Calculated properties

formula; symmetry; system; method; remark; result
reaction Al(N(CH3)2)(Cp)* → Al(Cp)* + N(CH3)2* on Al-terminated Al3Ti(110); -; -; rev-vdW-DF2; this method missed its lab check; activation barrier from the adsorbed reactant 0.96 eV
amorphous SiO₂ surface bearing 4.1 OH groups per nm²; -; reaction O-H* + SiH2I2 → O-SiHI2* + H2, 1.45 nm² cell, gas at 10 Pa; transition-state theory on r2SCAN+rVV10; "this method missed its lab check on sticking probabilities; one patch of a glass that a learned potential made; the slab has a lower form; with estimated vibrations"; "log10 of the prefactor of the reaction from the adsorbed state in s⁻¹ (250 °C) 11.6; log10 of the rate constant of the reaction from the adsorbed state in s⁻¹ (250 °C) -0.1"
clean TiN (100) facet; -; "tricarbonyl(trimethylenemethane)ruthenium adsorbed on a full inhibitor layer of benzotriazole (bound by benzotriazole → C6H4N3* + ½ H2; 5.0 per nm²), 1.78 nm² cell"; r2SCAN+rVV10; -; "shortest distance from the molecule's C to an inhibitor's H 2.72 Å; height of the precursor's Ru above the undisturbed layer's top heavy atom 3.5 Å; net Bader charge of the adsorbed molecule -0.01 e"
NiAl; #221; off-center O on the Ni site; r2SCAN meta-GGA; not checked against measurements; "formation energy relative to that of O's most stable site (extreme Ni-rich limit, where a native defect costs no energy) 0.00 eV; formation energy relative to that of O's most stable site (extreme Al-rich limit, where a native defect costs no energy) 0.00 eV; formation energy relative to that of O's most stable site (chemical potentials midway between their two extremes) 0.00 eV"
the 180° domain wall on (010) in polar orthorhombic (Pca21) HfO2; -; with the tetragonal pattern reversed and the polar layers in register, which is locally Pbca, at +2% biaxial strain across the polar axis; HSE06 on r2SCAN+rVV10 geometries; not checked against measurements; "computed band gap (of a single domain, on the supercell's k-mesh) 6.1 eV; computed band gap (with the walls, on the supercell's k-mesh) 6.0 eV; valence band edge relative to a single domain's 0.00 eV; conduction band edge relative to a single domain's -0.15 eV"
H interstitial in amorphous In₂O₃; -; mean over samples; HSE06 (relaxed in HSE06); "a learned potential made the glass; not checked against measurements; the RPA puts such levels lower in energy; some of its traps are shallow in r2SCAN, and may ionise in a larger cell"; transition level below conduction band (+1/-1, between each charge's most stable site) -0.93 eV
aqueous half-reaction [Fe(CN)(H2O)5]²⁺ + e⁻ ⇌ [Fe(CN)(H2O)5]⁺; -; ligand, in any protonation state: cyanide; ωB97M-V/SMD//B3LYP-D4 with 12 explicit outer waters; "the method's mean absolute error on like measurements is 0.19 V; a structure keeps a stray imaginary mode"; standard reduction potential vs SHE 0.92 V
amorphous oxide with a metal composition of In:Ga:Zn = 2:1:2; -; "O atom (bonded to 3 In and 1 Zn; to 3 In without the defect; 2.77 Å from the defect) at interstitial H (charge -1; as H on metal; nearest metals Zn at 1.8 Å, In at 1.9 Å, Zn at 2.4 Å, In at 3.3 Å and Zn at 3.4 Å)"; r2SCAN meta-GGA; "not checked against measurements; a learned potential made the glass; usually not the lowest form at this charge; without the cell's charged background, about 0.2 eV higher per unit of positive charge; with the core hole its sign may differ"; "initial-state O 1s binding-energy shift (relative to its element's mean in the defect-free film) -0.02 eV; initial-state O 1s binding-energy shift (relative to the same atom without the defect) 0.37 eV"